- the 180° domain wall on (11-20) in wurtzite MgTe, the armchair inversion boundary, at +3% biaxial strain across the polar axis: r2SCAN+rVV10 (remark: this method missed its lab check) lattice expansion perpendicular to the wall plane 8 pm
- pristine molybdenum (110) substrate, adsorbed product of the step CoCp(CO)2 → Co(C5H5)(CO)* + CO*, coverage = 0.89/nm2: r2SCAN on r2SCAN+rVV10 geometries (remark: the product may have lower forms) Φ_(surface+adsorbate) 4.13 eV
- (118)[1-10] symmetric tilt grain boundary in C11b MoSi2: PBEsol + Landauer transport (remark: the same calculation in r2SCAN missed its lab check on pure metals' clean boundaries; sensitive to the cell, as the crystal has few channels) AR 9.81 fΩ m², mean probability of electron backscattering at the interface 59.9 %, Landauer G/A 0.06105 ×10¹⁵ S/m²
- interstitial H near the interface of pseudomorphic Si0.5Ge0.5 on Si(001), 0.0 Å into the Si from interface 1, bonded to 1 Ge + 1 Si at charge +1, bonded to 1 Si at charge -1: HSE (remark: one site in one model; shallow levels aren't counted) lowest-energy charge state with the Fermi level at the Si0.5Ge0.5 valence band edge 1 e, stable charge q at the Si0.5Ge0.5 conduction-band edge Fermi level position -1 e
- NbB2 (P6/mmm), copper substituting for niobium (Cu_Nb): RPBE on r2SCAN geometries (remark: not checked against measurements) defect formation energy of dissolved Cu, chemical potentials fixed by bulk Cu and bulk Nb 2.65 eV
- dissociative electron ionisation of an isolated Co(CO)2(NO) molecule into Co(CO)(NO)⁺, neutral CO and 2 outgoing electrons: B2GP-PLYP-D3(BJ)//ωB97X-D3(BJ) (remark: not checked against measurements) thermodynamic threshold energy at 0 K 8.61 eV
- rock-salt MgO, fluorine substituting for oxygen next to a hydrogen interstitial defect (F_O–H_i), q = 0: r²SCAN (remark: such values missed their lab check) initial-state contribution to the O 1s XPS binding-energy shift from the pristine crystal, averaged over 3 atoms 3.0 Å from the defect centre -0.29 eV, initial-state contribution to the O 1s XPS binding-energy shift from the pristine crystal, averaged over 3 atoms 3.2 Å from the defect centre -0.19 eV
- HBr on amorphous SiO2 (4.1 F per nm²), non-dissociative adsorption, θ = 0.69 nm⁻²: r2SCAN+rVV10 (remark: one small patch, and a learned potential made the glass; the surface is metastable, as it has a lower form) q_ads (Bader, net) 0.02 e, shift in the local vacuum level above the surface upon adsorption -0.06 eV
- gas-phase reaction CH3F → CH2F + H: r2SCAN-D4//PBE0-D3(BJ) bond dissociation energy at 298 K (as an enthalpy) 400.1 kJ/mol
- AlF2I/RhAl(110) with mixed Al/Rh termination: RPBE//rev-vdW-DF2 (remark: the same calculation in rev-vdW-DF2 missed its lab check; a pose with a barely broken bond is lower; some starts fell apart, so it may be short-lived) adsorption energy ΔE_ads (exothermic negative) -1.26 eV, E_f (vs. Al(s), HF(g), HI(g), H2(g)) -4.50 eV
- chlorine substituting for oxygen in amorphous indium gallium zinc oxide (In:Ga:Zn = 1:1:4), O site originally coordinated by two Zn (1.91, 1.92 Å) and one In (2.08 Å), Fermi level at the CBM, referenced to ½Cl2 and ½O2: r²SCAN (remark: a learned potential made the glass; not checked against measurements; one site in one model; includes a lasting rearrangement of the glass) E^f (q = -1) 2.13 eV
- bare cubic TaN(100), distorted versus amorphous SiO2 with 4.1 OH per nm², initial uptake of methoxo(methyl)bis(methylcyclopentadienyl)hafnium with no inhibitor, at 10 Pa precursor: transition-state theory on rev-vdW-DF2//r2SCAN+rVV10 (no better than guessing on published processes) (remark: this method missed its lab check on sticking probabilities; first steps on ideal surfaces, not a film's selectivity; one patch of a glass that a learned potential made; the limits are for a further step that takes 1 s or no time; the reference surface relaxed to a lower form; the slab has a lower form; this approach missed its lab check on selectivity; uptake on TaN(100) may be too high) lower limit of log10 of the uptake rate on TaN(100) over that on SiO2 at 250 °C -1.0, lower limit of log10 of the uptake rate on TaN(100) over that on SiO2 at 350 °C -3.1, upper limit of the base-10 logarithm of the uptake rate on TaN(100) relative to SiO2 at 250 °C 0.9, upper limit of the base-10 logarithm of the uptake rate on TaN(100) relative to SiO2 at 350 °C 1.9
- amorphous InGaZnO4, Ga atom (bonded to 4 O; 3.30 Å from the defect) at interstitial H (charge -1; as H on metal; nearest metals Zn at 1.8 Å, In at 1.8 Å, In at 2.6 Å, In at 3.2 Å and Ga at 3.3 Å): r²SCAN (remark: not checked against measurements; a learned potential made the glass; usually not the lowest form at this charge; includes a lasting rearrangement of the glass; without the cell's charged background, about 0.2 eV higher per unit of positive charge; with the core hole its sign may differ) initial-state Ga 1s core-level binding energy shift relative to the Ga average in the defect-free film 0.08 eV, Ga 1s BE shift (initial state only, same atom, defective minus pristine) -0.01 eV
- Pd2Be (I4/mmm), r2SCAN lattice parameters and atomic positions: HSE06 + Boltzmann transport with a constant mean free path (remark: the same calculation in r2SCAN missed its lab check; a component's sign depends on the scattering that is assumed) normal Hall coefficient at 295 K (low field along a, negative for n-type conduction) -0.739 ×10⁻¹⁰ m³/C, ordinary weak-field Hall coefficient at 295 K with the field along the c axis (negative for electron-like carriers) 0.237 ×10⁻¹⁰ m³/C, direction-averaged ordinary low-field Hall coefficient RH at 295 K (negative for electrons) -0.413 ×10⁻¹⁰ m³/C
- the gas-phase dissociation SOF4 → SF4 + O: PBE0-D3(BJ)//ωB97X-D3(BJ) (remark: not checked against measurements) bond dissociation energy at 0 K 3.65 eV
- rutile TiO2 supercell (8 formula units) with 3 Hf substituting for Ti, one special quasirandom structure, stress-free, Imm2 symmetry, parent rutile axes with a ≤ b: PBEsol on r2SCAN+rVV10 geometries (remark: this method missed its lab check) ion-clamped dielectric constant in the a direction 5.95, high-frequency relative permittivity ε∞ in the b direction 5.95, optical dielectric constant along the c axis 7.02
- wurtzite Al0.75Sc0.25N:Zr with 6.25% cation-site substitution and 2.08% of cation sites vacant for charge compensation, zero stress, single Al32Sc12Zr3N48 SQS, monodomain state: GGA-PBEsol (remark: not checked against measurements) elastic constant C11 286 GPa, elastic constant C12 150 GPa, elastic constant C13 126 GPa, elastic constant C33 193 GPa, elastic constant C44 100 GPa
- transition state of the gas-phase ligand exchange SiH3N(CH3)2 + Al(CH3)3 → SiH3CH3 + Al(N(CH3)2)(CH3)2, via the spin-singlet route: ωB97X-D3(BJ) Si-N distance (breaking bond) 1.95 Å, Mayer bond order of the scissile silicon–nitrogen bond 0.62, Al-C distance (breaking bond) 2.17 Å, Mayer bond order of the scissile aluminum–carbon bond 0.52, Si-C distance (forming bond) 2.15 Å, MBO(Si···C) for the bond being formed 0.68
- TiN(111), with a full layer of O in the places of the next N, and H on one O in three, C atom (in C4H8O; bonded to 3 H and C) of reacted butanal (turned into C4H9O2 (with OH from the slab, on Ti)), coverage 1.08 per nm²: PBEsol ΔSCF on r2SCAN+rVV10 geometries (remark: not checked against measurements; an idealized termination; other products may be lower; the hole is probably overscreened in this small cell) core-level C 1s binding-energy shift (relative to C bonded to 3 H and C in gaseous butanal, after adding the adsorbate-free surface's work function) -1.78 eV
- gaseous SnHEt3⁺, doublet, cation of: triethylhydridotin: ωB97X-D3(BJ) lowest Hirshfeld spin population on one ethyl ligand 0.04, highest Hirshfeld spin population on one ethyl ligand 0.73
- CHCHO/Ir(211): r2SCAN+rVV10//rev-vdW-DF2 (remark: the same calculation in rev-vdW-DF2 missed its lab check) E_form (ref. CH4(g), H2O(g), H2(g)) 1.69 eV
- electron-impact fragmentation of SiFClI2 gas into the cation SiFClI⁺ and the atomic anion I⁻: B2GP-PLYP-D3(BJ)//ωB97X-D3(BJ) (remark: not checked against measurements) thermodynamic threshold energy at 0 K 7.94 eV
- interstitial C at the coincidence interface of tetragonal MoSi2(110) with N-terminated TiN(111), one solute atom per 0.71 nm², matched at 4:9 surface cells, rotated by 0.1°, TiN strained by 0.9% and 0.6%: r²SCAN (remark: this method missed its lab check; an idealized interface, with no sites tried inside the TiN; the fracture surfaces are metastable) Δ(2γ_int) per solute atom in the Rice-Wang model, solute on the MoSi2 fracture surface (negative = embrittling) -0.71 eV, solute effect on work of separation, ΔW_sep per unit area, solute on the MoSi2 cleavage surface -0.16 J m⁻²
- coincidence interface of Si-terminated NiSi2(111) with Ta-terminated WC-type TaN(0001), commensurate 7:12 interface supercell, rotated 10.9°, TaN strained -1%/-1%: GGA-PBEsol (remark: the same calculation in r2SCAN missed its lab check; an idealized interface) interfacial adhesion energy 3.70 J m⁻², W_sep, each face keeping its interfacial atoms 3.70 J m⁻²